With r²SCAN, we obtain for SiC2N4 in Pn-3m (+1.2% biaxial strain in the (111) plane) a median optical transition energy E_med of 6.764 eV, a total energy per atom referenced to zero strain of -0.330 meV atom⁻¹ and an average in-plane stress (tensile positive) of -0.358 GPa.

With r2SCAN+D3(BJ), we obtain for AuS2Cl in C2221 (+1% uniaxial strain along [100]) a median optical transition energy E_med of 2.464 eV, a total energy per atom referenced to zero strain of 0.799 meV atom⁻¹ and an axial stress under uniaxial loading (tensile positive) of 1.123 GPa.

With r²SCAN, we obtain for orthorhombic calcium zirconium trioxide (+1.6% uniaxial deformation along [010], cell otherwise fixed) a median optical transition energy E_med of 8.623 eV, a total energy per atom referenced to zero strain of 2.688 meV atom⁻¹ and an axial stress under uniaxial loading (tensile positive) of 4.468 GPa.

With r²SCAN, we obtain for wolframite indium orthoniobate (under uniaxial strain of +1% in the [010] direction) a median optical transition energy E_med of 7.466 eV, a total energy per atom referenced to zero strain of 0.581 meV atom⁻¹ and an axial stress under uniaxial loading (tensile positive) of 1.596 GPa.

Calculations on ilmenite-type ZnGeO3 in R-3 (-2.25% biaxial strain in the (11-20) plane, other dimensions held) with r²SCAN yield a median optical transition energy E_med of 11.28 eV, a total energy per atom referenced to zero strain of 15.46 meV atom⁻¹ and an average in-plane stress (tensile positive) of -11.28 GPa.

Calculations on NaScTe2 in R-3m with DFT-LDA yield a median optical transition energy E_med of 3.226 eV.

Calculations on Hf3TiSe8 in R-3m with r2SCAN+D3(BJ) yield a median optical transition energy E_med of 2.712 eV.

Calculations on SrAg2SnS3Se in P2 with evGW0@r2SCAN yield a median optical transition energy E_med of 6.040 eV.

With r2SCAN+D3(BJ), we obtain for Ga6As3P2Sb in Cm a median optical transition energy E_med of 3.555 eV.

Calculations on PtSn2HfS8 in P3m1 ((0001) plane strained biaxially by +3.6%, remaining dimensions unchanged) with r2SCAN+rVV10 yield a median optical transition energy E_med of 4.518 eV, a total energy per atom referenced to zero strain of 31.41 meV atom⁻¹ and an average in-plane stress (tensile positive) of 5.997 GPa.

With r²SCAN, we obtain for ordered Cd0.625Hg0.375S in P3m1 (ordering with P3m1 symmetry, 25% of pairs unlike) a median optical transition energy E_med of 5.075 eV.

With HSE06+BSE, we obtain for Li9NSe3 in Pm-3m (on the lattice of Li9NS3) a median optical transition energy E_med of 5.927 eV.

With GGA-PBEsol, we obtain for Li4SnSiS6 in P1 a median optical transition energy E_med of 6.231 eV.

With TASK, we obtain for wurtzite-stannite CdCu2SiSe4 a median optical transition energy E_med of 5.874 eV.

Calculations on In2Al4PSb5 in P3m1 (on the lattice of In2Ga4PSb5) with r²SCAN yield a median optical transition energy E_med of 3.796 eV.

With HSE06+BSE, we obtain for GaNaAsH in P63mc a median optical transition energy E_med of 3.954 eV.